Calculated properties

gaseous TeCl(NMe2) (name: chloro(dimethylamido)tellurium) was studied in G0W0@ωB97X-D3(BJ)//ωB97X-D3(BJ) (remark: not checked against measurements), where its IE of occupied level 8, numbered from the top with degenerate levels merged equals 14.3 eV, its IE of occupied level 9, numbered from the top with degenerate levels merged equals 15.7 eV, its IE of occupied level 10, numbered from the top with degenerate levels merged equals 16.0 eV, its IE of occupied level 11, numbered from the top with degenerate levels merged equals 19.0 eV, its IE of occupied level 12, numbered from the top with degenerate levels merged equals 21.4 eV and its IE of occupied level 13, numbered from the top with degenerate levels merged equals 23.3 eV.

gaseous SnCl3Br (name: bromotrichlorotin) was studied in G0W0@ωB97X-D3(BJ)//ωB97X-D3(BJ) (remark: not checked against measurements), where its IE of occupied level 8, numbered from the top with degenerate levels merged equals 25.4 eV and its IE of occupied level 9, numbered from the top with degenerate levels merged equals 26.2 eV.

Within G0W0@ωB97X-D3(BJ)//ωB97X-D3(BJ), gaseous SnCl4(NHMe2) (name: tetrachloro(dimethylamine)tin) (remark: not checked against measurements) is found to have an IE of occupied level 8, numbered from the top with degenerate levels merged of 14.5 eV, an IE of occupied level 9, numbered from the top with degenerate levels merged of 14.9 eV, an IE of occupied level 10, numbered from the top with degenerate levels merged of 15.3 eV, an IE of occupied level 11, numbered from the top with degenerate levels merged of 16.4 eV, an IE of occupied level 12, numbered from the top with degenerate levels merged of 16.6 eV and an IE of occupied level 13, numbered from the top with degenerate levels merged of 17.7 eV.

gaseous ZnEt(NHMe) (name: ethyl(methylamido)zinc) was studied in G0W0@ωB97X-D3(BJ)//ωB97X-D3(BJ) (remark: not checked against measurements), where its IE of occupied level 8, numbered from the top with degenerate levels merged equals 14.8 eV, its IE of occupied level 9, numbered from the top with degenerate levels merged equals 15.2 eV, its IE of occupied level 10, numbered from the top with degenerate levels merged equals 16.6 eV, its IE of occupied level 11, numbered from the top with degenerate levels merged equals 16.9 eV, its IE of occupied level 12, numbered from the top with degenerate levels merged equals 20.0 eV and its IE of occupied level 13, numbered from the top with degenerate levels merged equals 21.1 eV.